Computed values

r2SCAN ΔSCF on r2SCAN+rVV10 geometries gives an I atom (bonded to Si, and to Ru of the surface; one of 3 alike) of intact adsorbed SiI4 on 0.25 ML O(hcp)/Ru(0001)-(2×2) (coverage 0.99 × 10¹⁴ cm⁻²) (remark: its lab check passed, but had no case like this; at best metastable, as a reacted form is lower) an EB(I 3d5/2) (EF = 0, calibrated to one experimental line) of 619.70 eV.
r2SCAN + transition-state theory with a kT/h prefactor gives a Si dangling bond back-bonded to three N atoms near the Si₃N₄/GaN(11̄00) interface (4.5 Å into the amorphous Si3N4 from interface 1, total charge 0, reaction: Si• + H2 → Si-H + H) (remark: one path at one site in one model; the released atom ends up bonded, not free; not checked against measurements) a log₁₀ of the forward reaction rate (s⁻¹) including zero-point energy at 125 °C of 9.3 and a log₁₀ of the forward reaction rate (s⁻¹) including zero-point energy at 400 °C of 11.0.